First-principles data

orthorhombic SmTlF4 in Pnma (start: HSE06) was studied in G0W0 from HSE06 (remark: 4f levels left out), where its minimum direct G0W0 band gap (HSE06 starting point) equals 6.46 eV and its difference between the lowest direct and fundamental band gaps (E_dir − Eg) from G₀W₀ on top of HSE06 equals 0.00 eV.
cubic Co4NbZr in F-43m was studied in r²SCAN, where its mean atomic volume equals 13 Å³ per atom.
cubic MgSc3C in Pm-3m was studied in r²SCAN, where its mean atomic volume equals 20 Å³ per atom.
Within r²SCAN, Sc3ZnN in Pm-3m is found to have an elongation of the equilibrium morphology of 1, a flatness of the equilibrium crystal habit of 1, an area fraction of the dominant facet family in the Wulff shape of 55 %, a mean specific surface energy of the Wulff polyhedron of 1.584 J/m2, a ΔEf (5 nm particle) of -0.880 eV/atom and an ECS sphericity of 0.92.
Within r²SCAN, a (113)-oriented surface of tetragonal Bi2NiPr in P4/nmm (nonmagnetic calculation) is found to have a surface energy σ of 0.7 J/m2.
Within r²SCAN, a (001)-oriented surface of tetragonal Mn2CaSr3O8 in P4mm is found to have a chlorine adsorption energy calculated with the r²SCAN functional of 0.32 eV.
La2Ni4GeSb3 in P4mm was studied in r²SCAN, where its mean atomic volume equals 20 Å³ per atom.
tetragonal ZnNi12Cr3 in P4/mmm was studied in PBEsol (remark: the magnetic order is undecided), where its magnetic moment equals 0.3 μB per atom.
Within HSE06, orthorhombic AgK2As in Cmcm is found to have a calculated lowest direct bandgap of 1.88 eV, a calculated band gap including spin-orbit coupling of 1.72 eV, a crystallographic density Dx of 3.55 g/cc and an energy relative to competing phases of -37 meV atom⁻¹.
Within r²SCAN+rVV10, a (210)-oriented surface of cubic InY3N in Pm-3m is found to have a surface energy σ of 1.7 J/m2.
Within r²SCAN, a (102)-oriented surface of tetragonal Co3Fe13 in P4/mmm is found to have a surface energy σ of 2.7 J/m2.
Within r²SCAN, hexagonal OsNd6Te2 in P-62m is found to have an E_form of -0.8 eV/atom.
monoclinic GaK3S3 in P2_1/c was studied in HSE06, where its calculated lowest direct bandgap equals 3.98 eV and its calculated band gap including spin-orbit coupling equals 3.91 eV.
Within r²SCAN+rVV10, tetragonal V2Se in P4/nmm (remark: the magnetic order is undecided) is found to have a maximum local moment m_max of 0.79 Bohr magnetons, a magnetisation μ0M of 0.00 T and an absolute DOS spin polarization at EF of 0.00 %.
AlTa3N4 in Pm-3m was studied in r²SCAN, where its calculated band gap equals 0.0 eV.
orthorhombic Bi2SrTe4 in Pnma was studied in HSE06, where its calculated band gap equals 1.3 eV.
orthorhombic NiTh in Pnma was studied in r²SCAN, where its bulk elastic modulus equals 83 GPa.
Within r²SCAN0, hexagonal Bi2Si3O9 in P6_3/m is found to have a calculated band gap of 6.4 eV.
tetragonal SnRbTe2 in I4/mcm was studied in r²SCAN, where its elastic shear modulus equals 10 GPa and its modulus of elasticity equals 24 GPa.
tetragonal BeCu2SiTe4 in I-4 was studied in r²SCAN+rVV10, where its crystallographic density Dx equals 5.66 g/cc, its energy relative to competing phases equals 7 meV atom⁻¹ and its energy of cohesion equals 3.55 eV/atom.
monoclinic Ti16Si31As in C2 was studied in r²SCAN, where its E_form equals -0.5 eV/atom.
triclinic PtNi7Si8 in P-1 was studied in r²SCAN, where its E_form equals -0.5 eV/atom.
SrIr2In5 in Immm was studied in r²SCAN, where its mean atomic volume equals 23 Å³ per atom.
orthorhombic In2IrSm in Cmcm was studied in r²SCAN+rVV10, where its elongation of the equilibrium morphology equals 1, its flatness of the equilibrium crystal habit equals 1.11, its area fraction of the dominant facet family in the Wulff shape equals 32 %, its mean specific surface energy of the Wulff polyhedron equals 1.31 J/m2, its ΔEf (5 nm particle) equals -0.447 eV/atom and its ECS sphericity equals 0.95.
Y5CuTe4 in I4/m was studied in r²SCAN+rVV10, where its mean atomic volume equals 28 Å³ per atom.
Within r²SCAN+rVV10, tetragonal SnCdNa2S4 in I-4 is found to have a mean atomic volume of 26 Å³ per atom.
Within r²SCAN, a (11-26)-oriented surface of hexagonal TaZr2B6 in P6/mmm is found to have a surface energy σ of 2.6 J/m2.
Within r²SCAN+rVV10, orthorhombic Au2BaGeSe4 in C222_1 is found to have a mean atomic volume of 27 Å³ per atom.
Within HSE06, TiNb3O6 in R-3 is found to have a calculated band gap of 1.4 eV.
Within r²SCAN, a (100)-oriented surface of tetragonal MgTb2Ge2 in P4/mbm is found to have an E_vac − EF of 3.9 eV.
Within r²SCAN, orthorhombic CoScSi3 in Cmmm is found to have a crystallographic density Dx of 4.15 g/cc, an energy relative to competing phases of 19 meV atom⁻¹, an energy of cohesion of 5.12 eV/atom and a DOS at the Fermi level of 0.42 per eV per atom.
RbPbCl3 in Pnma was studied in HSE06, where its calculated lowest direct bandgap equals 4.41 eV.